Calculated properties

| Crystal | Symmetry | Case | Theory | Remark | Result |
|---|---|---|---|---|---|
| monoclinic ZrO2 | P21/c | F on O's site next to Nb on Zr's site, charge +1, spin 1/2, on the O site with 3 Zr at a mean 2.09 Å, about C1 symmetry, nucleus: Zr with 7 O at 2.05 to 2.29 Å, 3.37 Å from the atom with the most spin | DD-PBE0 on HSE06 geometries | not checked against measurements | ⁹¹Zr quadrupole coupling constant C_Q -25.7 MHz |
| o-hafnium(IV) oxide | Pca21, orthorhombic | Sc_Hf-Zr_Hf associate, charge 0, spin 1/2, about C1 symmetry, nucleus: Zr with 7 O at 2.02 to 2.29 Å, part of the defect, 3.73 Å from the atom with the most spin | PBEsol on HSE06 geometries | the electron may be partly the host's own | ⁹¹Zr quadrupole coupling constant C_Q 20.4 MHz; ∫(ρ↑ − ρ↓) dV over the atom's Voronoi cell -0.001 electrons |
| HfZrO4 | Pc | Ga on Hf's site next to W on Hf's site, polar orthorhombic phase, Hf and Zr in alternate (001) planes, charge -1, spin 1, about C1 symmetry, nucleus: Zr with 7 O at 2.08 to 2.29 Å, 3.38 Å from the atom with the most spin | HSE06 | not checked against measurements | ⁹¹Zr quadrupole coupling constant C_Q 26.9 MHz; electric field gradient asymmetry parameter 0.43 |
| sapphire (aluminum(III) oxide) | - | La_Al-Zr_Al associate, charge +2, spin 1/2, about C1 symmetry, nucleus: Zr with 6 O at 2.00 to 2.10 Å, part of the defect, 5.41 Å from the atom with the most spin | DD-PBE0 on HSE06 geometries | - | ⁹¹Zr quadrupole coupling constant C_Q -29.7 MHz; ∫(ρ↑ − ρ↓) dV over the atom's Voronoi cell 0.000 electrons |
| alpha-quartz SiO2 | P3221 | F on O's site next to Zr on Si's site, charge 0, spin 1/2, about C1 symmetry, nucleus: Zr with 3 O at 1.92 to 1.95 Å and 1 F at 2.24 Å, part of the defect and with the most spin | r2SCAN on HSE06 geometries | not checked against measurements; this charge is never the stable one; the sign means little, as η is near 1 | ⁹¹Zr quadrupole coupling constant C_Q -41.0 MHz |